With r2SCAN, we obtain for Ta3Zn (001) (P4/nmm, no. 129) a work function of 4.56 eV.

Calculations on TiNiPd (110) (P4/nmm, no. 129) (treated as non-magnetic) with r2SCAN yield a work function of 4.43 eV.

With PBEsol, we obtain for ReAg6Al2 (107) (I4/mmm, no. 139) a work function of 4.40 eV.

Calculations on Mn5As4 (100) (P-43m, no. 215) with r2SCAN yield a work function of 4.41 eV.

Calculations on VTc2As (331) (Fm-3m, no. 225) with r²SCAN+rVV10 yield a work function of 4.42 eV.

Calculations on the (01-12) surface of AcB2C (R-3m) with r2SCAN yield a work function of 2.60 eV.

Calculations on ThCr2Si2-type ScCo2Si2 (105) (treated as non-magnetic) with r2SCAN yield a work function of 4.19 eV.

With r2SCAN, we obtain for D019 Fe3Sn (10-10) (P63/mmc, no. 194) a work function of 4.52 eV.